Computed values

orthorhombic Rb₄NbInP₄ (I222) was studied in r2SCAN meta-GGA, where its volume equals 33 Å³ per atom.